## Ag-Cu-In compound AgCuIn₄ in I422, No. 97, (100)-oriented surface, 10.2 Å thick film
r2SCAN results
workfunction: 4.1 eV

## molybdenum boride MoB₂, slab cut parallel to the (112̄0) plane, about 11 Å thick, with chromium in place of the outermost molybdenum
PBEsol results
theoretical E_g: 0.0 eV

## Ta-Ag compound TaAg₃ in Pm3̄m, No. 221, (111)-oriented surface, 7.2 Å thick film
PBE results
N(E) within ~0.2 eV of E_F: 1.840 states/eV per atom

## scandium niobium indium carbide ScNbInC in P6₃mc, No. 186, neutral Nb vacancy, 32-atom cell, chemical potentials of the pure elements
LDA results
remark: doubtful: it includes the strain energy of another functional's geometry
E_f: 5.2 eV

## Pt-Ni-Cu compound Pt₂NiCu₉ in P4/mmm, No. 123, substitutional Mn impurity at the Cu site (site 1 of 4), doped with 5.56% manganese
LDA results
cell parameter a: 3.610 Å
cell parameter along the c axis: 10.65 Å
average bond length at the dopant site (12 nearest neighbors): 2.531 Å
atomic volume change ΔΩ/Ω_0: 0.553 %

## GeSi₃ in Cmcm, No. 63, substitutional Co impurity at the Si site (next to 1 Ge and 3 Si), sublattice concentration 1/24
PBEsol results
remark: doubtful
total spin moment per cell: 0.328 μB
highest spin moment of any atom: 0.168 μB

## AlIn2GaO6 in R3
MACE-MPA-0+D3(BJ) (machine-learned potential) results
second-order elastic constant C44: 77.77 GPa
frequency of the highest optical mode at Γ in the computed cell: 648.6 1/cm
ΔH_mix relative to In₃GaO₆ (R3) and Al₃GaO₆ (R3): 23.11 meV per atom
Poisson's ratio (Hill): 0.291
longitudinal sound speed in the polycrystalline material: 6.638 km/s
v_t (polycrystal): 3.603 km/s

## In2TeSe in Cm
LDA results
remark: doubtful: the gap is so narrow that the bands may be crossed or inverted
theoretical smallest direct gap: 0.137 eV

## LaIrGe3 in I4mm, (100) surface, 8.9 Å film
rev-vdW-DF2 results
remark: doubtful: it includes the strain energy of another functional's geometry
γ_surf: 1.1 J m-2

## Ga5AlN4P2 in Cm
PET-MAD-S 1.6+D3(BJ) (machine-learned potential) results
formation enthalpy: -0.6 eV per atom

## AlIn3Sb4 in P-43m
PBEsol results
formation enthalpy: -0.1 eV per atom

## InAlPSb in P3m1, No. 156
PBEsol results
formation enthalpy: -0.2 eV per atom

## vanadium carbide V₂C in P3̄m1, No. 164, (101̄0)-oriented surface, 9.9 Å thick film
PBE results
workfunction: 2.7 eV

## cadmium tin oxide CdSn₃O₄ in Amm2, No. 38, isolated sheet, 1 monolayer
r2SCAN results
remark: doubtful
IP: 5.4 eV

## Si5C3Ge2 in P3m1, neutral Si-on-C antisite (site 2 of 3), 30-atom cell
PBE results
N(E) within ~0.4 eV of E_F: 0.231 states/eV per atom

## HgCdTe2 in I-42d
MACE-MPA-0 (machine-learned potential) results
second-order elastic constant C44: 19.27 GPa
Poisson's ratio (Hill): 0.333
longitudinal sound speed in the polycrystalline material: 2.865 km/s
v_t (polycrystal): 1.433 km/s
Debye temperature (elastic): 143.8 K

## α-PbO in P4/nmm
WC results
remark: doubtful: it includes the strain energy of another functional's geometry
formation enthalpy: -1.1 eV per atom
observed: formation enthalpy = -219 kJ/mol (litharge, 298 K)

## lithium manganese arsenide LiMnAs in P4/nmm, No. 129, neutral As vacancy, periodic cell with 24 atoms
PBEsol results
remark: not the ground state
N(E) within ~0.4 eV of E_F: 0.639 states/eV per atom
spin polarization near E_F: -27.26 %
total spin moment per cell: 15.72 μB
highest spin moment of any atom: 2.575 μB

## SnGeO₄ in Pmmm, No. 47
BLYP results
volume: 12 Å³/atom

## CrPS₄, isolated sheet
PBE results
IP: 5.7 eV

## MoPt2-type VNi₂(001), 11.3 Å thick film
PBEsol results
workfunction: 5.0 eV

## Bi₄InSbTe₉ in Cm, No. 8
MACE-MPA-0+D3(BJ) (machine-learned potential) results
remark: without LO-TO splitting
top zone-centre optical mode: 159 1/cm

## LuScGaAlO₆ in R3, No. 146
r2SCAN results
volume: 10 Å³/atom

## AuCu3-type PrPt₃
PBEsol results
cell parameter a: 4.102 Å
density: 17.47 g cm⁻³
average nearest-neighbor distance: 2.901 Å
shortest interatomic distance: 2.901 Å
observed: a = 4.066 Å (ordered Cu3Au type)